Simulation summary

BeKScSe3 (space group Cmcm, no. 63) by DFT (r2SCAN) => average Bader charge of K 0.83 e, average Bader charge of Be 1.63 e, average Bader charge of Sc 1.82 e, average Bader charge of Se -1.43 e
AgAlLi (space group P3m1, no. 156) by DFT (r2SCAN) => average Bader charge of Li 0.85 e, average Bader charge of Ag -1.60 e, average Bader charge of Al 0.75 e
Ga2La8Sn (space group C2/m, no. 12) by DFT (r2SCAN) => average Bader charge of La 0.62 e, average Bader charge of Ga -1.62 e, average Bader charge of Sn -1.75 e
NpRb2S6Tm2 (space group C2/m, no. 12) by r2SCAN+rVV10 => average Bader charge of Rb 0.83 e, average Bader charge of Tm 1.98 e, average Bader charge of Np 2.05 e, average Bader charge of S -1.28 e
Ba3Ga4Mg (space group Pmmn, no. 59) by DFT (r2SCAN) => average Bader charge of Ba 1.11 e, average Bader charge of Mg 1.20 e, average Bader charge of Ga -1.14 e
CoNb2NiV2 (space group Amm2, no. 38) by DFT (r2SCAN) => average Bader charge of Nb 0.67 e, average Bader charge of V 0.29 e, average Bader charge of Co -1.09 e, average Bader charge of Ni -0.84 e
AgGeHfO5 (space group C2/c, no. 15) by DFT (r2SCAN) => average Bader charge of Ag 1.04 e, average Bader charge of Hf 2.77 e, average Bader charge of Ge 2.49 e, average Bader charge of O -1.26 e
BHf2Ir4Ni2 (space group I4/mmm, no. 139) by DFT (r2SCAN) => average Bader charge of Hf 1.89 e, average Bader charge of Ni -0.05 e, average Bader charge of Ir -0.96 e, average Bader charge of B 0.14 e
elemental silicon (space group I-43m, no. 217) by DFT (r2SCAN) => average Bader charge of Si 0.00 e
BaPt2Y (space group P4/mmm, no. 123) by DFT (r2SCAN) => average Bader charge of Ba 1.18 e, average Bader charge of Y 1.78 e, average Bader charge of Pt -1.48 e
YNiBi2 (space group P4/nmm) by DFT (r2SCAN) => average Bader charge of Y 1.65 e, average Bader charge of Ni -0.46 e, average Bader charge of Bi -0.60 e
CuPaRbTe4 (space group P2_1/m, no. 11) by r2SCAN+rVV10 => average Bader charge of Rb 0.79 e, average Bader charge of Cu 0.13 e, average Bader charge of Pa 1.86 e, average Bader charge of Te -0.69 e
BaIn3Pd (space group Cmcm, no. 63) by DFT (r2SCAN) => average Bader charge of Ba 1.25 e, average Bader charge of Pd -0.93 e, average Bader charge of In -0.11 e
O6OsRa2Y (space group Fm-3m, no. 225) by DFT (r2SCAN) => average Bader charge of Ra 1.61 e, average Bader charge of Y 2.19 e, average Bader charge of Os 2.32 e, average Bader charge of O -1.29 e
DyK3O7Si2 (space group P6_3/mcm, no. 193) by DFT (r2SCAN) => average Bader charge of K 0.85 e, average Bader charge of Dy 2.26 e, average Bader charge of Si 3.31 e, average Bader charge of O -1.63 e
C14H12Co3N2O12 (space group P-1, no. 2) by r2SCAN+rVV10 => average Bader charge of N -1.34 e, average Bader charge of H 0.36 e, average Bader charge of Co 1.42 e, average Bader charge of C 0.65 e, average Bader charge of O -1.25 e
Ba2CaOSb2Sr (space group Immm, no. 71) by r2SCAN+rVV10 => average Bader charge of Ba 1.31 e, average Bader charge of Sr 1.39 e, average Bader charge of Ca 1.43 e, average Bader charge of Sb -1.96 e, average Bader charge of O -1.53 e
La2S3 (space group I-42d) by r2SCAN+rVV10 => average Bader charge of La 1.90 e, average Bader charge of S -1.27 e
As2SbSn6Te3 (space group C2/m, no. 12) by r2SCAN+rVV10 => average Bader charge of Sn 0.63 e, average Bader charge of Sb -0.42 e, average Bader charge of As -0.80 e, average Bader charge of Te -0.58 e
garnet-type Cr2Ge3Mn3O12 by r2SCAN+U => average Bader charge of Mn 1.58 e, average Bader charge of Cr 1.93 e, average Bader charge of Ge 2.43 e, average Bader charge of O -1.32 e
Ag2BaO4Sr (space group I4/mmm, no. 139) by DFT (r2SCAN) => average Bader charge of Ag 0.80 e, average Bader charge of Ba 1.54 e, average Bader charge of Sr 1.62 e, average Bader charge of O -1.19 e
Br6NaRb2Y (space group P2_1/c, no. 14) by r2SCAN+rVV10 => average Bader charge of Rb 0.86 e, average Bader charge of Na 0.87 e, average Bader charge of Y 2.09 e, average Bader charge of Br -0.78 e
Cl9Cs3Zr2 (space group P6_3/mmc, no. 194) by r2SCAN+rVV10 => average Bader charge of Cs 0.88 e, average Bader charge of Zr 1.98 e, average Bader charge of Cl -0.73 e
K2NiSe2 (space group Immm, no. 71) by r2SCAN+rVV10 => average Bader charge of K 0.78 e, average Bader charge of Ni 0.29 e, average Bader charge of Se -0.92 e
MoS2SeTeW (space group P3m1, no. 156) by r2SCAN+rVV10 => average Bader charge of W 1.06 e, average Bader charge of Mo 1.20 e, average Bader charge of Te -0.29 e, average Bader charge of Se -0.52 e, average Bader charge of S -0.73 e
Co4Pt (space group Imma, no. 74) by DFT (r2SCAN) => average Bader charge of Co 0.24 e, average Bader charge of Pt -0.94 e
FeIrZr2 (space group Fm-3m, no. 225) by DFT (r2SCAN) => average Bader charge of Zr 1.53 e, average Bader charge of Fe -0.73 e, average Bader charge of Ir -2.33 e
K2CoBr2Cl4 (space group C2/m) by r2SCAN+U+rVV10 => average Bader charge of K 0.88 e, average Bader charge of Co 1.22 e, average Bader charge of Br -0.40 e, average Bader charge of Cl -0.54 e
Pd5SrTe2 (space group Immm, no. 71) by DFT (r2SCAN) => average Bader charge of Sr 1.46 e, average Bader charge of Pd -0.28 e, average Bader charge of Te -0.03 e
FeSi2Ti (space group Pbam, no. 55) by DFT (r2SCAN) => average Bader charge of Ti 1.35 e, average Bader charge of Fe -0.44 e, average Bader charge of Si -0.46 e
BaInPt2Sn (space group P4/nmm, no. 129) by DFT (r2SCAN) => average Bader charge of Ba 1.32 e, average Bader charge of Pt -1.20 e, average Bader charge of In 0.57 e, average Bader charge of Sn 0.50 e
Al3La3Zn2 (space group Cmcm, no. 63) by DFT (r2SCAN) => average Bader charge of La 1.23 e, average Bader charge of Zn -1.08 e, average Bader charge of Al -0.51 e